Simulation summary

| crystal | space group | functional | result |
|---|---|---|---|
| LiVF6 | C2/m | r2SCAN | shortest V–F bond length 1.78 Å; shortest Li–F bond length 2.00 Å |
| AgAuSr | Pnma, No. 62 | r2SCAN | shortest Ag–Au bond length 2.80 Å; shortest Sr–Au bond length 3.26 Å |
| Al4Co25 | I-43m, No. 217 | r2SCAN | first-neighbor distance r(Co–Co) 2.27 Å; shortest Co–Al bond length 2.50 Å |
| Ce3(BO3)S3 | P-1 | r2SCAN | shortest B–O bond length 1.37 Å; shortest Ce–O bond length 2.37 Å; shortest Ce–S bond length 2.86 Å |
| Pd3PtAu6 | P21/m | r2SCAN | first-neighbor distance r(Pt–Pt) 2.80 Å; shortest Pt–Au bond length 2.82 Å; shortest Pd–Au bond length 2.83 Å |
| Ba2GaIn4Zn3 | P-4m2, No. 115 | r2SCAN | shortest Zn–In bond length 2.73 Å; shortest In–Ga bond length 2.78 Å; shortest Ba–In bond length 3.59 Å |
| Au2Gd3In3Rh | P-62m, No. 189 | r2SCAN | shortest Rh–In bond length 2.76 Å; shortest Au–In bond length 2.95 Å; shortest Gd–Au bond length 3.07 Å |
| CuInPt14 | Amm2, No. 38 | r2SCAN | first-neighbor distance r(Pt–Pt) 2.74 Å; shortest Pt–Cu bond length 2.75 Å; shortest Cu–In bond length 2.76 Å |